Relaxed structures from a DFT study of these cases:
- Mo(CO)6 adsorbed on a full inhibitor layer of 3-hexyne (bound by hexyne → C6H9* + ½ H2; 3.3 per nm²) on bare Mo(110)
- the reaction Mo(CO)6 → Mo(CO)5* + CO* at a full inhibitor layer of 3-hexyne (bound by hexyne → C6H9* + ½ H2; 3.3 per nm²) on bare Mo(110)
- Mo(CO)6 adsorbed on a full inhibitor layer of 3-hexyne (bound by hexyne → C6H9* + ½ H2; 3.3 per nm²), less one molecule per cell, on bare Mo(110)
- the reaction Mo(CO)6 → Mo(CO)5* + CO* at a full inhibitor layer of 3-hexyne (bound by hexyne → C6H9* + ½ H2; 3.3 per nm²), less one molecule per cell, on bare Mo(110)

They can include metastable forms and reference structures, such as a clean host or a free molecule. Learned potentials proposed many of the starting structures, and made any amorphous part.

A slab (C36H45Mo89O6), relaxed in r2SCAN+rVV10 with the first 44 atoms held:
176
Lattice="12.9631 0 0 -6.1003 11.8623 0 0 0 30" pbc="T T F"
Mo 6.482 0 6
Mo 9.15 0.539 6
Mo 11.819 1.078 6
Mo 1.525 1.618 6
Mo 4.194 2.157 6
Mo 6.863 2.696 6
Mo 9.532 3.235 6
Mo -0.762 3.774 6
Mo 1.906 4.314 6
Mo 4.575 4.853 6
Mo 7.244 5.392 6
Mo -3.05 5.931 6
Mo -0.381 6.47 6
Mo 2.288 7.01 6
Mo 4.957 7.549 6
Mo 7.625 8.088 6
Mo -2.669 8.627 6
Mo 0 9.166 6
Mo 2.669 9.706 6
Mo 5.338 10.245 6
Mo -4.957 10.784 6
Mo -2.288 11.323 6
Mo 0 0 8.223
Mo 2.669 0.539 8.223
Mo 5.338 1.078 8.223
Mo 8.007 1.618 8.223
Mo 10.676 2.157 8.223
Mo 0.381 2.696 8.223
Mo 3.05 3.235 8.223
Mo 5.719 3.774 8.223
Mo 8.388 4.314 8.223
Mo -1.906 4.853 8.223
Mo 0.763 5.392 8.223
Mo 3.431 5.931 8.223
Mo 6.1 6.47 8.223
Mo 8.769 7.01 8.223
Mo -1.525 7.549 8.223
Mo 1.144 8.088 8.223
Mo 3.813 8.627 8.223
Mo 6.482 9.166 8.223
Mo -3.813 9.706 8.223
Mo -1.144 10.245 8.223
Mo 1.525 10.784 8.223
Mo 4.194 11.323 8.223
Mo 11.82 1.061 10.413
Mo 6.865 2.701 10.415
Mo 1.897 4.332 10.426
Mo -0.386 6.46 10.447
Mo 7.627 8.061 10.434
Mo -2.704 8.644 10.401
Mo 0.04 9.189 10.431
Mo 6.494 0.011 10.464
Mo 9.142 0.514 10.454
Mo 1.516 1.62 10.486
Mo 4.185 2.164 10.452
Mo 9.531 3.227 10.469
Mo -0.747 3.762 10.468
Mo 4.564 4.856 10.474
Mo 7.237 5.407 10.47
Mo 9.912 5.925 10.477
Mo 2.27 7.01 10.465
Mo 4.951 7.546 10.486
Mo 2.685 9.703 10.467
Mo 5.354 10.249 10.488
Mo -4.958 10.787 10.494
Mo -2.284 11.358 10.452
Mo -1.529 7.69 12.485
Mo -3.851 9.68 12.534
Mo -1.224 10.184 12.548
Mo 10.711 2.146 12.615
Mo 0.378 2.692 12.589
Mo 5.731 3.754 12.612
Mo 8.394 4.253 12.635
Mo 1.224 8.128 12.645
Mo 6.497 9.105 12.634
Mo 4.222 11.289 12.639
Mo 0.08 0.017 12.741
Mo 2.789 0.503 12.73
Mo 5.403 1.144 12.652
Mo 8.048 1.589 12.662
Mo 3.032 3.2 12.659
Mo 0.652 5.493 12.698
Mo 3.467 5.92 12.654
Mo 6.125 6.432 12.659
Mo 8.819 6.965 12.683
Mo 3.793 8.638 12.662
Mo -1.961 4.806 12.778
Mo 1.418 10.78 12.812
C -0.938 6.321 14.037
C 9.073 2.717 14.134
C -2.365 6.521 14.093
C 4.061 4.349 14.156
C 5.109 5.301 14.228
C 4.876 9.675 14.215
C 5.737 10.797 14.156
C -0.26 11.445 14.152
C -1.666 11.676 14.159
C 10.127 3.629 14.334
C 0.377 6.648 14.593
H 0.553 7.769 14.558
C 8.308 1.789 14.917
C 3.483 3.244 14.879
H 8.691 7.186 14.883
C 0.751 10.837 14.972
C 6.721 11.397 15
H 2.59 0.299 15.153
H 4.235 2.546 15.235
H 6.513 2.947 15.233
H 1.459 3.849 15.277
C -3.285 6.795 15.256
H 1.527 11.523 15.299
H 12.579 0.518 15.39
H 8.91 1.01 15.388
H 6.222 6.715 15.399
H 3.595 8.41 15.387
C -2.554 11.647 15.385
C 5.747 5.732 15.543
H -4.984 9.69 15.451
H -0.581 2.597 15.596
C 4.415 9.127 15.557
H -2.845 10.611 15.558
H -2.47 8.724 15.746
H -0.408 9.169 15.708
C 7.182 2.286 15.789
C 2.267 3.303 15.764
C 10.59 3.779 15.784
H 6.577 5.05 15.755
H 9.402 5.865 15.752
H -1.826 4.712 15.923
H 1.906 2.292 15.97
C 0.793 6.225 15.987
H 5.229 8.54 15.997
C 0.457 9.768 15.991
C 7.468 10.511 15.968
H 10.968 1.667 16.11
H 1.878 6.157 16.079
H 1.312 9.098 16.114
H 3.156 10.794 16.094
H 6.589 1.456 16.179
C 11.482 2.624 16.217
H 0.373 5.252 16.239
C -2.753 7.804 16.259
H 9.707 3.812 16.436
H 3.943 6.415 16.538
C 3.957 10.201 16.534
H -4.758 11.068 16.545
H 4.302 1.413 16.644
C 4.097 0.347 16.692
H 7.556 2.857 16.654
H 2.466 3.789 16.731
C 4.806 5.781 16.74
H 0.436 6.943 16.736
H 6.781 10.055 16.692
H -1.863 7.408 16.755
H 4.771 10.884 16.782
H 4.44 4.782 16.982
H -3.5 8.04 17.019
H 0.256 10.199 16.981
H -1.082 11.701 16.971
H -1.174 2.734 17.261
H 3.37 0.19 17.494
H 3.584 9.759 17.461
H 5.321 6.181 17.618
O 8.183 5.706 17.987
O 9.18 1.063 18.164
C 8.105 4.822 18.708
C 8.725 1.885 18.812
O 5.004 2.716 18.859
C 6.04 2.913 19.296
Mo 7.906 3.299 20.066
C 9.787 3.708 20.783
O 10.837 3.942 21.164
C 7.09 4.643 21.384
C 7.656 1.821 21.473
O 6.64 5.385 22.126
O 7.512 1.009 22.261

A slab (C36H45Mo89O6), relaxed in r2SCAN+rVV10 with the first 44 atoms held:
176
Lattice="12.9631 0 0 -6.1003 11.8623 0 0 0 30" pbc="T T F"
Mo 6.482 0 6
Mo 9.15 0.539 6
Mo 11.819 1.078 6
Mo 1.525 1.618 6
Mo 4.194 2.157 6
Mo 6.863 2.696 6
Mo 9.532 3.235 6
Mo -0.762 3.774 6
Mo 1.906 4.314 6
Mo 4.575 4.853 6
Mo 7.244 5.392 6
Mo -3.05 5.931 6
Mo -0.381 6.47 6
Mo 2.288 7.01 6
Mo 4.957 7.549 6
Mo 7.625 8.088 6
Mo -2.669 8.627 6
Mo 0 9.166 6
Mo 2.669 9.706 6
Mo 5.338 10.245 6
Mo -4.957 10.784 6
Mo -2.288 11.323 6
Mo 0 0 8.223
Mo 2.669 0.539 8.223
Mo 5.338 1.078 8.223
Mo 8.007 1.618 8.223
Mo 10.676 2.157 8.223
Mo 0.381 2.696 8.223
Mo 3.05 3.235 8.223
Mo 5.719 3.774 8.223
Mo 8.388 4.314 8.223
Mo -1.906 4.853 8.223
Mo 0.763 5.392 8.223
Mo 3.431 5.931 8.223
Mo 6.1 6.47 8.223
Mo 8.769 7.01 8.223
Mo -1.525 7.549 8.223
Mo 1.144 8.088 8.223
Mo 3.813 8.627 8.223
Mo 6.482 9.166 8.223
Mo -3.813 9.706 8.223
Mo -1.144 10.245 8.223
Mo 1.525 10.784 8.223
Mo 4.194 11.323 8.223
Mo 11.82 1.061 10.413
Mo 6.866 2.702 10.415
Mo 1.897 4.332 10.425
Mo -0.387 6.46 10.447
Mo 7.627 8.062 10.435
Mo -2.705 8.644 10.399
Mo 0.04 9.188 10.43
Mo 6.493 0.011 10.463
Mo 9.142 0.515 10.453
Mo 1.517 1.62 10.485
Mo 4.186 2.165 10.452
Mo 9.531 3.227 10.469
Mo -0.747 3.762 10.468
Mo 4.564 4.856 10.474
Mo 7.237 5.407 10.47
Mo 9.912 5.924 10.476
Mo 2.27 7.01 10.465
Mo 4.951 7.547 10.485
Mo 2.685 9.703 10.467
Mo 5.354 10.249 10.487
Mo -4.958 10.787 10.493
Mo -2.284 11.358 10.45
Mo -1.53 7.69 12.483
Mo -3.852 9.68 12.533
Mo -1.224 10.183 12.545
Mo 10.709 2.147 12.614
Mo 0.377 2.694 12.589
Mo 5.731 3.756 12.613
Mo 8.391 4.255 12.636
Mo 1.223 8.128 12.645
Mo 6.495 9.107 12.635
Mo 4.219 11.291 12.637
Mo 0.079 0.018 12.738
Mo 2.786 0.504 12.729
Mo 5.402 1.143 12.651
Mo 8.047 1.589 12.661
Mo 3.032 3.2 12.659
Mo 0.651 5.493 12.698
Mo 3.465 5.921 12.654
Mo 6.123 6.433 12.66
Mo 8.818 6.966 12.683
Mo 3.793 8.639 12.662
Mo -1.962 4.806 12.778
Mo 1.417 10.781 12.81
C -0.94 6.322 14.036
C 9.072 2.717 14.133
C -2.368 6.521 14.091
C 4.059 4.35 14.156
C 5.106 5.303 14.228
C 4.872 9.68 14.215
C 5.735 10.801 14.154
C -0.263 11.446 14.15
C -1.67 11.67 14.153
C 10.124 3.63 14.334
C 0.374 6.648 14.594
H 0.55 7.769 14.56
C 8.307 1.789 14.916
C 3.481 3.244 14.879
H 8.687 7.189 14.875
C 0.748 10.839 14.97
C 6.714 11.406 14.999
H 2.582 0.302 15.135
H 4.234 2.548 15.236
H 6.515 2.951 15.231
H 1.459 3.854 15.276
C -3.289 6.798 15.251
H 1.525 11.524 15.294
H 12.567 0.528 15.385
H 8.909 1.01 15.386
H 6.23 6.711 15.396
H 3.596 8.418 15.392
C -2.566 11.643 15.372
C 5.74 5.735 15.544
H 7.962 9.697 15.465
H -2.867 10.609 15.542
H -0.589 2.599 15.599
C 4.414 9.137 15.56
H -2.467 8.725 15.734
H -0.41 9.172 15.711
C 7.18 2.284 15.787
C 2.263 3.301 15.761
C 10.584 3.783 15.784
H 6.559 5.043 15.768
H 9.396 5.87 15.75
H -1.833 4.717 15.922
H 1.897 2.289 15.959
C 0.788 6.224 15.989
H 5.23 8.553 16
C 0.457 9.771 15.99
C 7.459 10.527 15.974
H 10.96 1.673 16.122
H 1.873 6.153 16.083
H 1.311 9.099 16.11
H 3.137 10.789 16.103
H 6.582 1.455 16.171
C 11.476 2.63 16.222
H 0.366 5.251 16.239
C -2.759 7.811 16.252
H 9.7 3.817 16.434
H 3.946 6.466 16.522
C 3.954 10.212 16.534
H -4.762 11.085 16.543
H 4.318 1.396 16.626
C 4.08 0.338 16.683
H 7.554 2.85 16.654
H 2.461 3.778 16.733
C 4.79 5.808 16.732
H 0.43 6.941 16.737
H 6.771 10.084 16.706
H -1.876 7.414 16.758
H 4.76 10.909 16.767
H 4.395 4.819 16.968
H -3.511 8.056 17.005
H 0.262 10.202 16.981
H -1.118 11.668 16.979
H -1.177 2.746 17.265
H 3.338 0.211 17.475
H 3.601 9.77 17.469
H 5.305 6.193 17.616
O 8.206 5.718 18.012
O 9.158 1.095 18.207
O 4.922 2.777 18.745
C 8.073 4.837 18.728
C 8.665 1.904 18.845
C 5.949 2.957 19.209
Mo 7.783 3.311 20.067
C 9.618 3.702 20.903
C 6.913 4.659 21.344
O 10.639 3.921 21.364
C 7.433 1.834 21.452
O 6.428 5.407 22.057
O 7.232 1.02 22.226

A slab (C36H45Mo89O6), relaxed in r2SCAN+rVV10 with the first 44 atoms held:
176
Lattice="12.9631 0 0 -6.1003 11.8623 0 0 0 30" pbc="T T F"
Mo 6.482 0 6
Mo 9.15 0.539 6
Mo 11.819 1.078 6
Mo 1.525 1.618 6
Mo 4.194 2.157 6
Mo 6.863 2.696 6
Mo 9.532 3.235 6
Mo -0.762 3.774 6
Mo 1.906 4.314 6
Mo 4.575 4.853 6
Mo 7.244 5.392 6
Mo -3.05 5.931 6
Mo -0.381 6.47 6
Mo 2.288 7.01 6
Mo 4.957 7.549 6
Mo 7.625 8.088 6
Mo -2.669 8.627 6
Mo 0 9.166 6
Mo 2.669 9.706 6
Mo 5.338 10.245 6
Mo -4.957 10.784 6
Mo -2.288 11.323 6
Mo 0 0 8.223
Mo 2.669 0.539 8.223
Mo 5.338 1.078 8.223
Mo 8.007 1.618 8.223
Mo 10.676 2.157 8.223
Mo 0.381 2.696 8.223
Mo 3.05 3.235 8.223
Mo 5.719 3.774 8.223
Mo 8.388 4.314 8.223
Mo -1.906 4.853 8.223
Mo 0.763 5.392 8.223
Mo 3.431 5.931 8.223
Mo 6.1 6.47 8.223
Mo 8.769 7.01 8.223
Mo -1.525 7.549 8.223
Mo 1.144 8.088 8.223
Mo 3.813 8.627 8.223
Mo 6.482 9.166 8.223
Mo -3.813 9.706 8.223
Mo -1.144 10.245 8.223
Mo 1.525 10.784 8.223
Mo 4.194 11.323 8.223
Mo 9.115 0.528 10.433
Mo 11.822 1.056 10.433
Mo 1.527 1.629 10.45
Mo 4.191 2.175 10.447
Mo 6.854 2.704 10.409
Mo 1.922 4.336 10.409
Mo -0.36 6.456 10.432
Mo 2.291 7.023 10.442
Mo -2.712 8.599 10.418
Mo 0.023 9.192 10.42
Mo 6.462 0.01 10.473
Mo 9.539 3.211 10.471
Mo -0.742 3.762 10.479
Mo 4.583 4.873 10.481
Mo 7.261 5.416 10.489
Mo -3.003 5.874 10.456
Mo 4.979 7.578 10.516
Mo 7.635 8.087 10.454
Mo 2.663 9.72 10.459
Mo 5.315 10.272 10.46
Mo -4.977 10.77 10.519
Mo -2.321 11.335 10.458
Mo 0.426 2.769 12.537
Mo -1.454 7.65 12.511
Mo -1.308 10.158 12.535
Mo -0.004 0.1 12.633
Mo 3.053 3.22 12.649
Mo 5.75 3.767 12.621
Mo 8.419 4.177 12.624
Mo 1.232 8.117 12.621
Mo 4.105 11.341 12.628
Mo 2.747 0.494 12.669
Mo 5.354 1.15 12.662
Mo 7.983 1.585 12.667
Mo 10.673 2.125 12.669
Mo 0.734 5.498 12.656
Mo 3.524 5.94 12.651
Mo 6.229 6.508 12.706
Mo 9.121 6.684 12.699
Mo 3.746 8.646 12.662
Mo -3.918 9.621 12.659
Mo 6.289 9.328 12.788
Mo 1.355 10.792 12.825
Mo -1.893 4.731 12.906
C 7.723 7.91 13.541
C 4.095 4.383 14.137
C -0.761 6.26 14.077
C -0.378 11.442 14.13
C -1.796 11.643 14.145
C 9.011 2.691 14.175
C 5.15 5.336 14.243
C 5.513 10.843 14.164
C -2.144 6.581 14.277
O 7.806 8.979 14.346
C 4.617 9.75 14.289
H 0.7 0.959 14.441
C 10.119 3.523 14.417
C 0.58 6.667 14.531
H 0.636 7.802 14.529
C 11.517 0.331 14.649
C 3.537 3.249 14.845
C 8.172 1.774 14.9
C 0.607 10.827 14.972
C -0.199 1.041 15.12
H 2.449 0.062 15.212
H 4.312 2.566 15.179
H 6.527 3.119 15.219
H 10.651 0.556 15.268
H -0.366 2.108 15.27
H 1.474 3.705 15.302
H 8.717 0.964 15.387
C -2.639 11.538 15.419
H 1.34 11.513 15.383
H -2.992 8.084 15.531
H 3.303 8.518 15.455
H -0.589 9.131 15.527
H 6.775 5.319 15.632
C 5.75 5.706 15.609
C -2.709 7.028 15.625
C 4.126 9.227 15.626
H -2.797 10.472 15.625
C 7.044 2.312 15.744
H 2.308 6.048 15.674
H 5.858 6.797 15.657
C 2.346 3.249 15.769
H -1.392 4.165 15.835
C 1.243 6.237 15.824
H 9.302 6.508 15.788
C 10.537 3.813 15.854
C 0.23 9.732 15.93
H 6.316 1.533 15.975
H 2.09 2.219 16.022
H 4.942 8.624 16.049
H 0.173 0.597 16.052
H 1.078 9.074 16.135
H 9.938 4.668 16.174
H 0.789 5.329 16.212
H 2.965 10.956 16.213
H 4.147 1.415 16.553
H 1.142 7.001 16.602
C 3.702 10.28 16.642
C 3.989 0.349 16.683
H 7.399 2.725 16.699
H 2.544 3.776 16.712
H 11.027 1.875 16.779
H 4.92 4.124 16.841
C 4.995 5.212 16.836
C -1.802 6.861 16.843
C 10.399 2.749 16.943
H 3.986 5.624 16.883
H -1.324 5.887 16.871
H -1.017 7.615 16.861
H -0.096 10.127 16.898
H 4.552 10.875 16.978
H -1.171 11.769 17.004
H 9.374 2.41 17.067
H 3.27 0.22 17.494
H 3.252 9.81 17.518
H 5.517 5.509 17.746
H -2.374 6.969 17.764
H 10.712 3.19 17.893
C 7.942 6.737 18.118
O 8.219 5.624 18.155
Mo 7.438 8.719 18.186
C -3.563 9.277 18.157
O -2.472 9.601 18.303
C 6.938 10.694 18.312
C 5.49 8.188 18.515
O 6.68 11.802 18.463
O 4.431 7.892 18.837
C 7.627 8.679 20.105
O 7.741 8.653 21.251

A slab (C36H45Mo89O6), relaxed in r2SCAN+rVV10 with the first 44 atoms held:
176
Lattice="12.9631 0 0 -6.1003 11.8623 0 0 0 30" pbc="T T F"
Mo 6.482 0 6
Mo 9.15 0.539 6
Mo 11.819 1.078 6
Mo 1.525 1.618 6
Mo 4.194 2.157 6
Mo 6.863 2.696 6
Mo 9.532 3.235 6
Mo -0.762 3.774 6
Mo 1.906 4.314 6
Mo 4.575 4.853 6
Mo 7.244 5.392 6
Mo -3.05 5.931 6
Mo -0.381 6.47 6
Mo 2.288 7.01 6
Mo 4.957 7.549 6
Mo 7.625 8.088 6
Mo -2.669 8.627 6
Mo 0 9.166 6
Mo 2.669 9.706 6
Mo 5.338 10.245 6
Mo -4.957 10.784 6
Mo -2.288 11.323 6
Mo 0 0 8.223
Mo 2.669 0.539 8.223
Mo 5.338 1.078 8.223
Mo 8.007 1.618 8.223
Mo 10.676 2.157 8.223
Mo 0.381 2.696 8.223
Mo 3.05 3.235 8.223
Mo 5.719 3.774 8.223
Mo 8.388 4.314 8.223
Mo -1.906 4.853 8.223
Mo 0.763 5.392 8.223
Mo 3.431 5.931 8.223
Mo 6.1 6.47 8.223
Mo 8.769 7.01 8.223
Mo -1.525 7.549 8.223
Mo 1.144 8.088 8.223
Mo 3.813 8.627 8.223
Mo 6.482 9.166 8.223
Mo -3.813 9.706 8.223
Mo -1.144 10.245 8.223
Mo 1.525 10.784 8.223
Mo 4.194 11.323 8.223
Mo 9.133 0.531 10.443
Mo 11.825 1.069 10.419
Mo 4.197 2.157 10.444
Mo 6.868 2.706 10.418
Mo 1.91 4.328 10.403
Mo -0.377 6.464 10.446
Mo 2.282 7.012 10.443
Mo 7.632 8.067 10.438
Mo -2.708 8.635 10.403
Mo 0.019 9.173 10.441
Mo 5.327 10.276 10.441
Mo 6.487 0.002 10.473
Mo 1.517 1.616 10.47
Mo 9.543 3.244 10.488
Mo -0.745 3.769 10.485
Mo 4.574 4.859 10.477
Mo 7.239 5.398 10.459
Mo -3.034 5.926 10.492
Mo 4.962 7.56 10.495
Mo 2.681 9.706 10.456
Mo -4.967 10.78 10.495
Mo -2.3 11.338 10.462
Mo 5.402 1.129 12.646
Mo 8.043 1.607 12.647
Mo 10.724 2.192 12.613
Mo 0.407 2.7 12.603
Mo 3.044 3.183 12.614
Mo 5.755 3.757 12.623
Mo 0.75 5.445 12.63
Mo 8.761 6.976 12.629
Mo -1.553 7.585 12.611
Mo 1.229 8.118 12.597
Mo -3.845 9.667 12.584
Mo -1.246 10.13 12.552
Mo 4.199 11.294 12.59
Mo 0.065 0.045 12.706
Mo 2.787 0.488 12.717
Mo 8.438 4.29 12.66
Mo 3.488 5.906 12.661
Mo 6.111 6.411 12.682
Mo 3.803 8.643 12.651
Mo 6.504 9.113 12.737
Mo -1.888 4.865 12.843
Mo 1.409 10.789 12.811
C 9.122 2.684 14.115
C 4.052 4.297 14.143
C 5.693 10.877 14.128
C -0.288 11.438 14.118
C -1.701 11.637 14.134
C -0.534 6.246 14.181
C 7.502 8.194 14.203
C 4.843 9.75 14.205
C 10.099 3.681 14.346
C 5.086 5.257 14.287
C 0.864 6.61 14.516
C -1.777 6.757 14.504
H 0.88 7.751 14.525
C 3.453 3.161 14.815
C 8.325 1.774 14.888
C 0.692 10.836 14.972
C 6.535 11.676 14.968
H 2.566 0.141 15.165
H 4.214 2.465 15.157
H 1.387 3.671 15.234
H 12.199 0.765 15.254
H 8.885 0.934 15.297
O 7.832 7.882 15.318
H 6.812 3.213 15.387
H 3.732 8.354 15.418
H 1.403 11.534 15.401
C -2.545 11.564 15.392
H -0.471 9.097 15.457
H 6.72 5.505 15.638
H 2.617 5.928 15.612
C 4.436 9.191 15.556
H -2.756 10.505 15.591
C 2.221 3.128 15.685
C 5.635 5.65 15.66
H -5.031 10.192 15.748
H 1.898 2.091 15.813
C 7.257 2.308 15.807
C 10.441 3.898 15.815
C 1.582 6.22 15.795
H 5.508 6.728 15.782
C -2.354 7.1 15.848
H -2.716 8.132 15.805
H -1.888 4.768 15.91
C 0.312 9.716 15.901
H 6.458 1.581 15.967
H -0.82 2.591 16.011
H -3.267 6.515 15.986
H 5.33 8.753 16.017
H 2.904 10.619 16.038
H 1.171 9.08 16.128
C -5.617 11.049 16.066
H 1.079 5.389 16.283
H 10.6 1.798 16.393
H 9.51 4.113 16.355
C 11.162 2.73 16.475
H 1.592 7.049 16.51
C 3.819 10.23 16.477
H -4.957 11.781 16.528
H 4.173 1.417 16.615
H 4.496 11.073 16.623
C 4.096 0.335 16.673
H 2.395 3.543 16.687
H 7.668 2.56 16.795
H 5.164 3.864 16.824
H 6.614 10.633 16.82
C 5.052 4.947 16.881
H -0.062 10.083 16.865
H -1.02 11.803 16.918
H 3.992 5.167 17.01
H -0.6 7.616 17.037
H -1.039 5.92 17.144
C -1.443 6.929 17.062
H 3.429 0.101 17.504
H 11.32 2.935 17.537
H 3.58 9.805 17.454
H 5.571 5.294 17.776
H -2.009 7.136 17.971
O -3.002 9.447 18.676
C -4.029 9.954 18.726
O 5.691 8.012 18.785
C 6.202 9.036 18.792
Mo 7.112 10.868 18.874
C 1.12 0.854 19.002
O 1.592 1.891 19.119
C 5.296 11.785 19.088
O 10.391 0.441 19.271
C 7.206 10.712 20.817
O 7.253 10.606 21.962

A slab (C30H45Mo88), relaxed in r2SCAN+rVV10 with the first 44 atoms held:
163
Lattice="12.9631 0 0 -6.1003 11.8623 0 0 0 25" pbc="T T F"
Mo 6.482 0 6
Mo 9.15 0.539 6
Mo 11.819 1.078 6
Mo 1.525 1.618 6
Mo 4.194 2.157 6
Mo 6.863 2.696 6
Mo 9.532 3.235 6
Mo -0.762 3.774 6
Mo 1.906 4.314 6
Mo 4.575 4.853 6
Mo 7.244 5.392 6
Mo -3.05 5.931 6
Mo -0.381 6.47 6
Mo 2.288 7.01 6
Mo 4.957 7.549 6
Mo 7.625 8.088 6
Mo -2.669 8.627 6
Mo 0 9.166 6
Mo 2.669 9.706 6
Mo 5.338 10.245 6
Mo -4.957 10.784 6
Mo -2.288 11.323 6
Mo 0 0 8.223
Mo 2.669 0.539 8.223
Mo 5.338 1.078 8.223
Mo 8.007 1.618 8.223
Mo 10.676 2.157 8.223
Mo 0.381 2.696 8.223
Mo 3.05 3.235 8.223
Mo 5.719 3.774 8.223
Mo 8.388 4.314 8.223
Mo -1.906 4.853 8.223
Mo 0.763 5.392 8.223
Mo 3.431 5.931 8.223
Mo 6.1 6.47 8.223
Mo 8.769 7.01 8.223
Mo -1.525 7.549 8.223
Mo 1.144 8.088 8.223
Mo 3.813 8.627 8.223
Mo 6.482 9.166 8.223
Mo -3.813 9.706 8.223
Mo -1.144 10.245 8.223
Mo 1.525 10.784 8.223
Mo 4.194 11.323 8.223
Mo 11.822 1.061 10.411
Mo 6.865 2.702 10.415
Mo 1.898 4.332 10.424
Mo -0.387 6.46 10.447
Mo 7.627 8.062 10.434
Mo -2.704 8.644 10.4
Mo 0.039 9.188 10.432
Mo 6.493 0.011 10.464
Mo 9.143 0.515 10.453
Mo 1.517 1.621 10.485
Mo 4.187 2.165 10.453
Mo 9.531 3.228 10.47
Mo -0.747 3.763 10.467
Mo 4.564 4.856 10.473
Mo 7.237 5.406 10.471
Mo 9.912 5.925 10.478
Mo 2.27 7.01 10.465
Mo 4.95 7.546 10.485
Mo 2.684 9.703 10.468
Mo 5.354 10.249 10.488
Mo -4.958 10.787 10.494
Mo -2.284 11.358 10.452
Mo -1.531 7.69 12.488
Mo -3.852 9.679 12.535
Mo -1.227 10.184 12.549
Mo 10.716 2.145 12.61
Mo 0.379 2.693 12.589
Mo 5.734 3.752 12.615
Mo 8.395 4.247 12.639
Mo 1.223 8.127 12.645
Mo 6.496 9.106 12.634
Mo 4.224 11.29 12.637
Mo 0.083 0.018 12.74
Mo 2.791 0.503 12.729
Mo 5.403 1.146 12.653
Mo 8.047 1.589 12.662
Mo 3.033 3.2 12.658
Mo 0.652 5.492 12.697
Mo 3.465 5.92 12.652
Mo 6.127 6.432 12.657
Mo 8.819 6.965 12.681
Mo 3.794 8.638 12.662
Mo -1.962 4.807 12.778
Mo 1.416 10.781 12.813
C -0.94 6.323 14.039
C 9.093 2.697 14.133
C -2.368 6.519 14.097
C -0.264 11.443 14.149
C 4.06 4.353 14.155
C 5.109 5.303 14.225
C 4.873 9.679 14.216
C 5.738 10.799 14.155
C -1.669 11.682 14.163
C 10.132 3.625 14.332
C 0.378 6.641 14.592
H 0.563 7.761 14.558
C 8.334 1.761 14.912
C 3.487 3.244 14.877
H 8.688 7.182 14.887
C 0.742 10.828 14.971
C 6.72 11.401 15
H 2.593 0.291 15.174
H 4.244 2.552 15.235
H 8.94 0.966 15.348
H 6.654 3.038 15.345
H 1.457 3.838 15.263
C -3.29 6.789 15.262
H 1.514 11.51 15.313
H 12.575 0.521 15.39
H 6.203 6.737 15.384
H 3.6 8.412 15.393
C -2.545 11.651 15.399
C 5.738 5.75 15.539
H 7.973 9.692 15.456
H -0.596 2.567 15.603
C 4.416 9.133 15.56
H -2.823 10.611 15.575
H -0.416 9.145 15.665
C 7.231 2.243 15.822
C 2.266 3.297 15.756
C 10.597 3.781 15.781
H 6.574 5.079 15.764
H 9.397 5.856 15.756
H -2.492 8.722 15.764
H -1.805 4.708 15.907
H 1.909 2.284 15.961
C 0.792 6.216 15.986
H 5.233 8.552 16.001
C 0.433 9.752 15.977
C 7.466 10.517 15.971
H 6.542 1.435 16.072
H 10.941 1.67 16.139
H 1.877 6.148 16.078
H 1.292 9.092 16.119
H 3.13 10.775 16.11
C 11.472 2.62 16.229
H 0.373 5.242 16.236
C -2.76 7.794 16.27
H 9.716 3.836 16.432
H 3.927 6.432 16.519
C 3.953 10.204 16.539
H -4.756 11.073 16.543
C 4.109 0.353 16.706
H 4.255 1.43 16.68
H 2.455 3.787 16.722
C 4.793 5.805 16.732
H 0.434 6.932 16.737
H 6.779 10.068 16.7
H 7.632 2.634 16.769
H -1.863 7.405 16.757
H 4.758 10.904 16.768
H 4.432 4.806 16.98
H -3.504 8.017 17.037
H 0.199 10.173 16.963
H -1.037 11.753 16.95
H -1.177 2.743 17.269
H 3.412 0.134 17.518
H 3.607 9.756 17.474
H 5.301 6.213 17.609
